compound; system; functional; remark; oxygen-17 quadrupolar coupling C_Q [MHz]; asymmetry ηQ of the quadrupole coupling tensor
amorphous InGaZnO4 (cooled at 270 K/ps); O atom (bonded to 2 In and 2 Ga at 1.92 to 2.38 Å), defect-free, quenched sample 5; r2SCAN; "such values missed their lab check; a learned potential made the glass"; -2.37; 0.48